bare Ir(111) surface, Xe atom (bonded to Ir of the surface) of reacted XeF2 (split into Xe (on Ir) and 2 × F (on Ir)), coverage = 0.98/nm2 / r²SCAN+rVV10 (remark: other products may be lower) / adsorbate–surface Xe–Ir bond length: 3.01 Å / z coordinate relative to the highest non-hydrogen atom of the slab without adsorbate: 3.0 Å